First-principles data

With r²SCAN, for the best-conducting or the mean polarisation, we obtain for BiSc₂Se (R3̄m) (remark: above a zero of ε1 at 1.24 eV that is too damped to count) an energy of the first plasmon for the polarisation of highest conductivity or averaged over polarisations of 16.27 eV.
With r²SCAN+rVV10, we obtain for Bi₁₆Te₃ (R3̄m) a shear modulus of elasticity of 18 GPa and an elastic modulus of 47 GPa.
With G0W0 with spin-orbit coupling, we obtain for LuO(OH) (P21/m) a calculated band gap of 6.18 eV.
With DFT-r2SCAN, we obtain for PdSr₄O₆ (R3̄c) a r2SCAN-BTE phonon thermal conductivity at 300 K, maximised over all directions of 4.46 W/mK.